Calculated properties

HSE run on Li2MnN2 [Ibam, orthorhombic] finished: theoretical least direct gap = 2.14 eV
HSE run on Ag2Bi2SeS3 [R-3m, rhombohedral] finished: theoretical least direct gap = 2.06 eV
HSE run on Ba7O2(O2)5 [Cmcm, orthorhombic] finished: theoretical least direct gap = 3.17 eV
r²SCAN+rVV10 run on VO2(OH) [Pnma, orthorhombic] finished: theoretical least direct gap = 3.15 eV
HSE run on UON [F-43m, cubic] finished: theoretical least direct gap = 1.29 eV
HSE run on ReO3-type CaZrF6 finished: theoretical least direct gap = 9.32 eV, density = 2.61 g/cm³, energy above competing phases = -39 meV/atom
HSE run on Sr2ZnN2 [I4/mmm, tetragonal] finished: theoretical least direct gap = 1.67 eV, density = 4.69 g/cm³, energy above competing phases = -115 meV/atom
r²SCAN run on K2NaVOF5 [I4mm, tetragonal] finished: theoretical least direct gap = 1.75 eV
r²SCAN+U run on Mn2CrTiO6 [P1] finished: theoretical least direct gap = 1.14 eV
HSE run on Ag3NbS4 [P-43m, cubic] finished: theoretical least direct gap = 2.89 eV
HSE run on Rb2KAu3P2 [R-3m, rhombohedral] finished: theoretical least direct gap = 1.83 eV
r²SCAN run on Si2(CN2)N2 [Aea2, orthorhombic] finished: theoretical least direct gap = 4.96 eV